First-principles data

A sheet of MnSeTe (space group P3m1) (2 layers) was studied in rVV10, where its cleavage energy equals 0.52 J/m². scheelite NbO$_4$Y(001) (10.9-Å-thick slab) was studied in r²SCAN, where its electron affinity equals 3.39 eV. Within r2SCAN+rVV10, Pt on the In site in InNbO$_4$ (space group P2/c, #13) (substituted fraction x = 1/8) is found to have a substitution energy of 4.83 eV. Within optPBE-vdW, Ge$_2$Si$_2$TaW (space group P4/mmm, #123) is found to have a density of states within about 0.2 eV of the Fermi level of 0.248 states/eV per atom. Within LDA, Ag2 K1 P1 Se4 (space group I-42m) (remark: doubtful: it includes the strain energy of another functional's geometry) is found to have an energy of formation of -0.30 eV per atom. Rb on the Sr site (6-fold site) in MoO$_5$Sr$_2$ (space group C2/m, #12) (substituted fraction x = 1/8) was studied in HSE, where its substitution energy equals 4.31 eV. A neutral vacant Pd site in Ba$_8$PPd$_3$ (space group R$\bar{3}$m, #166) (supercell size: 24 atoms, reference: pure elements) was studied in r2SCAN+SOC (remark: doubtful: it includes the strain energy of another functional's geometry), where its defect formation energy equals 1.29 eV. CrZn$_3$Zr$_4$(110) (space group P4/mmm, #123) (6.9-Å-thick slab) was studied in GGA-PBEsol, where its surface energy equals 1.87 J/m². A film with its surfaces parallel to the (110) planes of Al$_2$FeMn (≈8 Å thick, Al → In substitution at the outermost Al sites) was studied in GGA-PBEsol, where its density of states within about 0.2 eV of the Fermi level equals 0.702 states/eV per atom, its spin polarisation near the Fermi level equals -17.37 % and its largest spin moment on one atom equals 2.696 μB. the trigonal Cr1 I6 Li1 Rb2 (10-10) surface (space group P-3m1) (13.6 Å film) was studied in HSE, where its electron affinity equals 3.82 eV. S substituting for O (site 2 of 5) in TaTi5O12 (space group C2/m) (1 in 24) was studied in GGA-PBEsol, where its density of states within about 0.4 eV of the Fermi level equals 0.463 states/eV per atom. Within AM05, AuHf$_4$Pt$_3$ (space group Pm, #6) is found to have a density of states within about 0.4 eV of the Fermi level of 0.664 states/eV per atom. Sn substituting for Sb (site 6 of 7) in InGa3Al3Sb7 (space group R3m) (1 in 28) was studied in HSE, where its calculated widest gap near the Fermi level equals 0.729 eV and its calculated gap between filled and empty levels equals 0.000 eV. Cd on the In site in In$_2$Ir$_2$Sr (space group I4/mmm, #139) (substituted fraction x = 1/10) was studied in OFR2 (remark: doubtful: it includes the strain energy of another functional's geometry), where its substitution energy equals 0.59 eV. Within BEEF-vdW, CuF$_2$MnO$_2$ (space group Cmmm, #65) is found to have a calculated band gap of 0.00 eV. Within HSE, Li on the Au site (9-fold site) in Au$_3$BaSi (space group I4mm, #107) (substituted fraction x = 1/15) is found to have a density of states within about 0.4 eV of the Fermi level of 0.313 states/eV per atom.